Calculated properties

optB88-vdW on rev-vdW-DF2 geometries run on clean NiAl(110) surface, ordered monolayer of the phosphonic acid C7H9O3P (R-PO(OH)2 → RPO3H* + ½ H2, R = benzyl) (remark: this kind of calculation missed its lab check) finished: coverage Γ with the lowest energy per adsorbed molecule (3.46 or 4.33) = 3.46 molecules/nm²
r²SCAN run on amorphous ternary oxide containing gallium and zinc in a mole ratio of 1 to 1, Zn atom (bonded to 4 O at 1.91 to 2.04 Å), defect-free, quenched sample 6 (remark: such values missed their lab check; a learned potential made the glass) finished: nuclear quadrupole coupling constant C_Q of ⁶⁷Zn = -17.0 MHz, electric field gradient asymmetry parameter = 0.62
PBEsol ΔSCF on r2SCAN geometries run on α-Al2O3 (R-3c), zirconium replacing aluminum paired with zirconium replacing aluminum (ZrAl–ZrAl), charge -2, atom: O with 2 Al at 1.72 to 1.81 Å and 2 Zr at 2.11 to 2.13 Å, 2.1 Å from the defect (remark: such values missed their lab check) finished: ΔBE(O 1s) vs. defect-free bulk = -1.94 eV
LAK on r2SCAN geometries run on amorphous InGaZnO4 (cooled at 3 K/ps), Zn atom (bonded to 5 O; 3.91 Å from the defect) at an O vacancy holding one H (charge -1; as H on metal; the missing O was bonded to 2 Ga and 2 Zn; nearest metals Ga at 1.6 Å, Zn at 1.7 Å, Zn at 2.0 Å, Ga at 2.5 Å and Zn at 3.4 Å) (remark: such values missed their lab check; a learned potential made the glass; it may ionize in a larger cell; metals trap two of the electrons, and in HSE06 such forms are almost never as stable as charge +1) finished: nuclear quadrupole coupling constant C_Q of ⁶⁷Zn = 16.3 MHz
r²SCAN run on amorphous In-Ga oxide (In:Ga = 1:2), Ga atom (bonded to 4 O; to 5 O without the defect; 2.02 Å from the defect) at an O vacancy (charge +2; the missing O was bonded to 1 In and 2 Ga; nearest metals Ga at 2.0 Å, Ga at 2.3 Å, In at 2.5 Å, Ga at 2.9 Å and Ga at 3.1 Å) (remark: not checked against measurements; a learned potential made the glass; without the cell's charged background, about 0.2 eV higher per unit of positive charge; with the core hole its sign may differ) finished: initial-state chemical shift of the Ga 1s binding energy from its mean in the defect-free film = 0.52 eV, Ga 1s BE shift (initial state only, same atom, defective minus pristine) = 0.41 eV
PBE0-D3(BJ)/SMD//B3LYP-D4 run on aqueous cleavage of the Si-H bond of SiF3-H by F⁻ with NH4⁺, 3 further explicit waters, etchant at 1 mol/L, its parts already together, an alternative to the lowest path found, associative path (remark: this method missed its lab check; rough, as a constrained structure stands in for a saddle) finished: ΔG‡(25 °C, largest rise from reactants or any earlier minimum) = 65.9 kJ mol⁻¹
binary-encounter-Bethe (BEB) theory on G0W0 levels//ωB97X-D3(BJ) run on gaseous VO2(OH), name: hydroxodioxovanadium (remark: not checked against measurements) finished: electron-impact total ionization cross section (TICS) at 12 eV = 0.0339 Å², electron-impact total ionization cross section (TICS) at 15 eV = 0.744 Å², electron-impact total ionization cross section (TICS) at 20 eV = 2.48 Å², electron-impact total ionization cross section (TICS) at 30 eV = 4.97 Å², electron-impact total ionization cross section (TICS) at 50 eV = 7.42 Å², electron-impact total ionization cross section (TICS) at 70 eV = 8.32 Å²
RPBE run on Cl diffusion along the coincidence interface of Ir(111) with bcc Ta(110), matched at 6:5 surface cells, rotated by 19.5°, Ta strained by 0.8% and -1.3% (remark: the same calculation in r2SCAN missed its lab check; an idealized interface; metastable, as the host can rebuild around the defect) finished: energy of the Cl–vacancy pair on the Ir lattice sites above the Cl ground-state configuration there = 0.00 eV
ωB97M-V/SMD//B3LYP-D4 run on HF2⁻-induced Si–H bond rupture in SiH(SiH3)2-H (a molecular model of silicon) in aqueous media, 1 further explicit water, etchant at 1 mol/L, associative path (remark: this method missed its lab check; with so few waters the separated reactants lie too high, so the etchant seems too reactive) finished: ΔEel(separated reactants → intermediate adduct) = 5.0 kJ mol⁻¹
LDA run on Pr-substituted polar orthorhombic Hf0.5Zr0.5O2 with Pr on 6.25% of cation sites and 1.56% of the O sites vacant to compensate it, stress-free, one quasi-random Hf15Zr15Pr2O63 cell finished: mean static k value at fixed strain = 23.4, low-frequency dielectric constant along [100], the long axis, at constant strain = 20.5, κ along b (static, fixed strain) = 24.9, κ along the polar axis c (static, fixed strain) = 24.9
DD-PBE0 on HSE06 geometries run on zinc-blende GaAs (F-43m), nitrogen replacing arsenic paired with tin replacing gallium (NAs–SnGa), charge 0, spin 1/2, about C3v symmetry, nucleus: Ga with 4 As at 2.45 to 2.47 Å, 5.95 Å from the atom with the most spin, mean of 3 alike (remark: a mean over unlike nuclei or directions; the isotropic part lacks core polarization) finished: ⁶⁹Ga isotropic hyperfine coupling = 39.5 MHz, Ga-69 dipolar hyperfine constant A_dip (A∥ = A_iso + 2A_dip) = 1.07 MHz
r2SCAN ΔSCF run on m-HfO2, sulfur replacing oxygen paired with strontium replacing hafnium (SO–SrHf), charge -2, on the O site with 3 Hf at 2.04 to 2.14 Å, atom: Hf with 6 O at 2.03 to 2.23 Å and 1 S at 2.42 Å, 2.4 Å from the defect (remark: such values missed their lab check, which had only other elements; the frozen core may make Hf's shifts 10 to 20% too large) finished: ΔBE(Hf 4f) vs. defect-free bulk = -0.69 eV, initial-state contribution to the Hf 4f core-level shift relative to the perfect crystal = -0.50 eV, core-hole screening component of the hafnium 4f XPS chemical shift vs. the defect-free crystal = -0.19 eV
r²SCAN run on cubic Y2O3 (Ia-3), interstitial hydrogen paired with an oxygen self-interstitial (H_i–O_i), charge +1, C1 symmetry, local vibrational mode: the 2nd highest of 4, a bend or wag of H across its bond to O (remark: the structure may be metastable in r2SCAN) finished: ω_harm = 966 cm-1, harmonic LVM frequency ω after D-for-H substitution at the defect = 706 cm-1, harmonic wavenumber after ¹⁶O → ¹⁸O isotopic substitution of one oxygen atom 0.99 Å from the defect's hydrogen = 965 cm-1
rev-vdW-DF2 run on Ni(dmap)2 adsorbed on Ni/Si-terminated NiSi(111) precovered with 10.4 O per nm², 1.54 nm² cell, dmap: 1-dimethylamino-2-propoxide (remark: the surface itself rearranges; the layer rearranges into a lower form than its reference; an adsorbed state may be short-lived; the layer has a lower arrangement that the search missed; may include a further rebuilding of the surface) finished: d(Ni_ads–Si_surf), shortest = 2.43 angstrom, minimum Ni(ads)-Ni(surf) bond distance = 2.67 angstrom, d(O_ads–Si_surf), shortest = 1.71 angstrom, longest C–C bond in the adsorbed species = 1.53 angstrom, largest Ni-O bond length inside the adsorbate = 2.08 angstrom, largest C-O bond length inside the adsorbate = 1.45 angstrom
RPBE ΔSCF on r2SCAN+rVV10 geometries run on clean (111) surface of iridium, Cl atom (bonded to Si, and to Ir of the surface) of intact adsorbed SiCl2, coverage 0.98 per nm² (remark: its lab check passed, but had no case like this; at best metastable, as a reacted form is lower) finished: BE(Cl 2p3/2) relative to the Fermi edge with single-line experimental calibration = 198.79 eV
rev-vdW-DF2 run on SiHCl3 adsorbed on the Si-terminated TaSi2(10-12) surface pre-covered by 6.5 I nm⁻², 1.53 nm² cell (remark: the surface itself rearranges; an adsorbed state may be short-lived; the search may have missed a lower arrangement of the layer) finished: largest Cl-Si bond length inside the adsorbate = 2.05 angstrom, adsorbate Si–H bond length = 1.48 angstrom
harmonic transition-state theory on RPBE//rev-vdW-DF2 run on N2O* → NO* + N*, Ru(0001), 3.1 Me-amd nm⁻² precoverage, 1.59 nm² cell, Me-amd: N,N'-dimethylacetamidinate (remark: the layer rearranges into a higher form than its reference, and a lower one may exist) finished: log10 kb (s⁻¹ per site, unit coverages) at 300 °C = -6.1
r2SCAN on HSE06 geometries run on beta-Ga2O3 (C2/m), beryllium replacing gallium paired with magnesium replacing gallium (BeGa–MgGa), charge -1, spin 1/2, on the Ga site with 4 O at a mean 1.84 Å and the Ga site with 6 O at a mean 2.00 Å, about C1 symmetry, nucleus: O with 1 Be at 1.66 Å and 2 Ga at 1.93 Å, 2.63 Å from the atom with the most spin finished: ¹⁷O NQCC = 4.27 MHz, Voronoi atomic spin population ρ = 0.066 electrons
r2SCAN+rVV10//rev-vdW-DF2 run on TiF4(g) + 4 SiCl4(g) + 8 H2(g) → TiSi2(s) + 2 SiF2(g) + 16 HCl(g) (remark: this method missed its lab check, putting depositions too far uphill) finished: E_elec(products) − E_elec(reactants) = 15.49 eV, ΔG_rxn (200 °C, each gas at 1 bar) = 11.34 eV, ΔG_rxn (300 °C, each gas at 1 bar) = 10.49 eV, ΔG_rxn (400 °C, each gas at 1 bar) = 9.65 eV
LC-ωPBE-D3(BJ)/SMD//B3LYP-D4 run on the aqueous oxidation of the Si-Si bond of Si(OH)3-SiH2PH2 (a cluster model of phosphorus-doped silicon) by H2O2, 3 further explicit waters, etchant at 1 mol/L, multistep oxidation (remark: this method missed its lab check; the change with temperature is unreliable) finished: log10 of the Eyring rate constant per bond (s⁻¹) at 80 °C and 1 M etchant = -7.6
HSE06 run on alpha-quartz SiO2 (P3221), C on Si's site next to Ge on Si's site, in its lowest form at each charge (remark: the supercell may bias an open shell's anisotropy; not checked against measurements) finished: rate of change of the formation energy with equibiaxial tensile strain in (001), charge +1, Fermi level at the top of the valence band = 66 meV/%, rate of change of the formation energy with uniaxial-stress tensile strain along [100], q = +1, Fermi energy at the valence band edge, lowest value over orientations = 8 meV/%, upper limit over orientations of the formation energy vs. tensile strain slope, uniaxial stress along [100], charge +1, Fermi energy at the valence band edge = 77 meV/%
RPBE//rev-vdW-DF2 run on SiF* dissociation to F* and Si* on the Pt(111) surface (remark: the saddle has no imaginary mode on a rigid slab; the top lies below the separated reactants or products) finished: forward barrier Ea,fwd, referenced to the adsorbed reactant = 2.52 eV
r2SCAN+rVV10 run on Si0.5Ge0.5(100) p(2×2) buckled-dimer surface with 6.5 H atoms nm⁻² adsorbed on the initially clean surface, 1.23 nm² cell (remark: one random arrangement of the alloy) finished: mean net atomic charge (Bader) before modification, surface Si that gains 1 added H neighbours = 0.03 e, mean QTAIM (Bader) atomic charge of surface Si in the modified surface, 1 added H attached = 0.86 e, bond distance before modification, averaged over the intact back bonds to the Ge and Si neighbors of surface Si that goes on to bind 1 added H = 2.382 angstrom, ⟨d⟩ after modification (intact back bonds to Ge and Si, surface Si with 1 added H) = 2.398 angstrom
r2SCAN+rVV10//rev-vdW-DF2 run on reaction ZrCpCl3* + H* → ZrCl3* + CpH* on Si-terminated ZrSi2(021) (axes c < a < b) (remark: the same calculation in rev-vdW-DF2 missed its lab check; the saddle is only one stage's, and another may be higher; DFT didn't follow the whole path) finished: activation barrier from reactants adsorbed at infinite separation = 2.32 eV
HSE06 run on vacant N site near the interface of Si3N4 on both polar faces of GaN, 2.2 Å into the amorphous Si3N4 from interface 2, the N face, (000-1), of GaN against Si3N4, at a site bonded to 3 Si, Fermi level at the VBM of GaN, against N2 molecules (remark: one site in one model; not converged with the cell's size; not checked against measurements) finished: formation energy (q = +1) = -1.22 eV
transition-state theory on RPBE//r2SCAN+rVV10 run on otherwise H-covered Ge(001)-2×1, reaction Sb(CH3)3(g) → Sb(CH3)2* + CH3* (dissociative adsorption) at the two atoms of one dimer (bare Ge and bare Ge), 2.56 nm² cell (remark: r2SCAN+rVV10 missed its lab check on barriers; one fragment hasn't reached its own site) finished: decadic logarithm of the rate per available site in 1/s, from the gas phase over the barrier, at 1 Torr and 300 °C = -9.3, decadic logarithm of the rate per available site in 1/s, from the gas phase over the barrier, at 1 Torr and 400 °C = -7.8, decadic logarithm of the rate per available site in 1/s, from the gas phase over the barrier, at 1 Torr and 500 °C = -6.7, lg(k/s⁻¹), adsorbed state → TS, at 300 °C = -0.2, lg(k/s⁻¹), adsorbed state → TS, at 400 °C = 1.7, lg(k/s⁻¹), adsorbed state → TS, at 500 °C = 3.1
BEEF-vdW on rescaled rev-vdW-DF2 geometries run on N diffusion toward the bulk at the Si-terminated NiSi2(111) surface, the most weakly bound atom of an adsorbed layer of 5.9 N atoms/nm² (3 per cell), with the others left on the surface, from its most stable site up to 2.58 Å deep to that 2.58 to 5.16 Å deep (remark: not checked against measurements; the layer reconstructs the surface, and other reconstructions may be lower; a whole plane shifted sideways, so it may depend on the slab's size) finished: overall activation energy (no ZPE) = 1.63 eV
r2SCAN+rVV10 run on anatase TiO2 with 1 S for O in 16 formula units, stress-free, space group P1 (remark: not checked against measurements) finished: mean titanium–ligand distance = 1.950 angstrom, effective coordination number (ECN) of titanium = 5.8
optB88-vdW//rev-vdW-DF2 run on H transfer from the CH3CH(CH2)CH3 ligand of adsorbed Ru(CH3CH(CH2)CH3)Cl(CO)3 to the Al/Ru-terminated RuAl(110) surface, giving Ru(CH3C(CH2)CH3)Cl(CO)3* + H* (remark: the same calculation in rev-vdW-DF2 missed its lab check; a ligand is bound by another atom than usual) finished: forward barrier Ea,fwd, referenced to the adsorbed reactant = 1.22 eV
r²SCAN run on amorphous In-Ga-Zn oxide (In:Ga:Zn = 1:3:6), Zn atom (bonded to 4 O; 3.09 Å from the defect) at interstitial H (charge -1; as H on metal; nearest metals Zn at 1.7 Å, Zn at 1.9 Å, Zn at 2.0 Å, Zn at 3.1 Å and Zn at 3.4 Å) (remark: such values missed their lab check; a learned potential made the glass; usually not the lowest form at this charge; includes a lasting rearrangement of the glass) finished: nuclear quadrupole coupling constant C_Q of ⁶⁷Zn = -22.1 MHz, electric field gradient asymmetry parameter = 0.87
LDA run on wurtzite-type GaN with magnesium substituted on 16.7% and silicon on 16.7% of the cation sites, (0001) film at -2% biaxial strain, one quasi-random Ga32Mg8Si8N48 cell, uniform polarization reversal through the layered hexagonal structure (remark: not checked against measurements) finished: ferroelectric switching barrier = 619.7 meV per formula unit, energy of the switched state relative to the initial state, with the dopant sites unchanged = 2.4 meV per formula unit, switched charge density along c divided by two (Ps) = 145.6 μC/cm2
r2SCAN+rVV10 run on polar orthorhombic (Pca21) HfO2 with Gd on 6.25% of the cation sites and compensating vacancies on 1.56% of the O sites, (001) film at 0% biaxial strain, one quasi-random Hf30Gd2O63 cell, uniform polarization reversal through the tetragonal structure (remark: 4f levels left out) finished: transition-state volume per cation = 33.56 Å³, computed band gap (at the transition state) = 4.1 eV